First-principles data

When ScLuO3 (P3m1) is calculated with PBEsol (remark: doubtful), the calculated direct band gap is 4.152 eV.